Simulation summary

At the BEEF-vdW level, the neutral Ti_Ni defect (site 4 of 4) in Ni5Ti5Ge6 [Pm] (32-atom cell) shows an electronic density of states near the Fermi level (within about 0.4 eV) of 0.751 states/eV per atom. At the BEEF-vdW level, the (001) surface of Ca2MnN3 [P-1] (17.3 Å film) shows an electronic density of states near the Fermi level (within about 0.2 eV) of 0.344 states/eV per atom, a spin polarization near the Fermi level of 66.18 % and a maximum site-projected spin moment of 0.904 Bohr magnetons. At the SOGGA level, a sheet of CrGaSe3 [Cmc21] (2 layers) shows a maximum site-projected spin moment of 2.961 Bohr magnetons. According to GW (G0W0 from r2SCAN), CdLiAgSiSe2S2 [P1] has a calculated electronic band gap of 2.63 eV. At the DFT-PBEsol level, In substituting for Cu in Sr2CuSi2O7 [P-421m] (1 in 4) shows a substitutional energy of -2.38 eV. At the DFT-PBEsol level, GaAlNi8Y4Ge6 [I-42m] shows an electronic density of states near the Fermi level (within about 0.4 eV) of 0.601 states/eV per atom, a G_H of 56.87 GPa, a VRH Young's modulus of 149.7 GPa, a highest Gamma-point phonon wavenumber of the calculated cell of 333.0 cm-1, an energy relative to the composition-weighted average of Y2Ni4GaGe3 and Y2Ni4AlGe3 in their P-4m2 forms of -0.406 meV per atom and a polycrystalline Poisson's ratio ν (Hill average) of 0.316. According to r2SCAN+SOC, the (100) facet of LaBaS2F [P4/nmm] (8.3 Å film) has an E_vac − E_VBM of 5.24 eV. According to DFT-PBEsol, Zn4Ag [C2/m] has an average volume per atom of 14.5 Å³/atom. At the DFT-HSE06 level, the (110) facet of CuLa3 [P4/mmm] (10.3 Å film) shows an electronic density of states near the Fermi level (within about 0.2 eV) of 0.987 states/eV per atom. According to DFT (LDA), MoOI4 [I4/m] has a calculated electronic band gap of 0.00 eV. According to DFT-PBEsol, a neutral Ru vacancy (14-fold site) in Ru3GeSi2 [P4/mmm] (24-atom cell) has an electronic density of states near the Fermi level (within about 0.4 eV) of 0.279 states/eV per atom. At the DFT-HSE06 level, the (11-20) facet of Pt3Rh [R-3m] (6.9 Å film) shows an electronic density of states near the Fermi level (within about 0.2 eV) of 0.857 states/eV per atom. According to AM05, a neutral Hg vacancy in Na2HgBr4 [Cmmm] (28-atom cell, from the pure elements) (remark: doubtful: it includes the strain energy of another functional's geometry) has an E_form of 3.14 eV. According to DFT-PBEsol, the (100) facet of Mn2LaSiN [Cmcm] (3.8 Å film) (remark: not the ground state) has an electronic density of states near the Fermi level (within about 0.2 eV) of 0.587 states/eV per atom and a maximum site-projected spin moment of 1.783 Bohr magnetons. At the HISS level, Cr substituting for Lu in M'-LuTaO4 [P2/c] (1 in 4) shows a calculated largest eigenvalue gap in the neighborhood of the Fermi level of 5.773 eV, a calculated HOMO-LUMO energy gap ΔE_HL of 5.773 eV, a net spin magnetisation per cell of 3 Bohr magnetons and a maximum site-projected spin moment of 2.495 Bohr magnetons. At the DFT-PBEsol level, a neutral Pd vacancy in Pd4Au3Al [I4/mmm] (32-atom cell) shows an electronic density of states near the Fermi level (within about 0.4 eV) of 0.350 states/eV per atom. According to DFT-r2SCAN, the Ag_Zr defect in zirconium oxide [P4_2/nmc] (1 in 8) has a net spin magnetisation per cell of 1 Bohr magnetons and a maximum site-projected spin moment of 0.282 Bohr magnetons. According to DFT-HSE06, the neutral v_In defect in In2Pd3La [P6_3/mmc] (36-atom cell) has an electronic density of states near the Fermi level (within about 0.4 eV) of 0.450 states/eV per atom. At the DFT-r2SCAN level, the (11-20) surface of In3GaAsSb3 [R3m] (11.2 Å film) shows an avg. NN distance r_NN of 2.687 angstrom, a film thickness (nucleus to nucleus) of 9.800 angstrom and a shortest interatomic contact of 2.611 angstrom. At the DFT-PBEsol level, a (110)-oriented film of distrontium divanadate (about 12 Å thick (on the ordered crystal's own axes)) shows an E_vac − E_VBM of 6.16 eV. At the DFT-PBEsol level, Mn substituting for Ge in Hf2Ge [I4/mcm] (1 in 8) shows an electronic density of states near the Fermi level (within about 0.4 eV) of 0.745 states/eV per atom, a spin polarization near the Fermi level of -2.17 %, a net spin magnetisation per cell of 1.154 Bohr magnetons and a maximum site-projected spin moment of 0.972 Bohr magnetons. According to WC, Au6In2Sn [C2/m] has an electronic density of states near the Fermi level (within about 0.2 eV) of 0.313 states/eV per atom. At the rev-vdW-DF2 level, Y substituting for La (3-fold site) in La5Pt2Sn [Fmmm] (1 in 20) (remark: doubtful: it includes the strain energy of another functional's geometry) shows a substitutional energy of -0.08 eV. At the DFT (LDA) level, IrTi2Ge2 [P4/mnc] (remark: doubtful: it includes the strain energy of another functional's geometry) shows an E_f of -0.69 eV atom⁻¹. At the DFT-PBEsol level, the (11-20) facet of Al6NiRh3 [P3m1] (4.1 Å film) shows a surface energy of 1.80 J m⁻². According to TPSS, CsMgP [P4/nmm] has a hole effective mass m_h* harmonically averaged over directions of 0.879 m0. At the SCAN+rVV10 level, a 2D sheet of SnPdSe4 [C2/m] (4 layers) shows an E_vac − E_VBM of 5.61 eV. According to PBEsol+DMFT, Al4Cu2Co [R-3m] has a largest local d moment surviving at long times in the paramagnet of 0.381 Bohr magnetons and a maximum short-time (τ = 0) d-shell moment of 1.411 Bohr magnetons. According to DFT-r2SCAN, AgZnMgF5 [Cmc2_1] has a calculated electronic band gap of 2.30 eV. At the DFT-PBEsol level, Cl substituting for N in MnN [Fm-3m] (1 in 16) (remark: not the ground state) shows a substitutional energy of 2.73 eV. According to DFT-HSE06, a (010)-oriented film of NiFe5 (about 15 Å thick ({110} on the underlying cubic axes), with Ru for the outermost Fe) (remark: doubtful: the result may owe much to the strain of another method's geometry) has a work function φ of 4.63 eV. At the PET-OMat-S (machine-learned potential) level, Ni3Pd4Co [P3m1] shows a lowest ω_opt(Γ) (< 0 if imaginary) of 37.52 cm-1.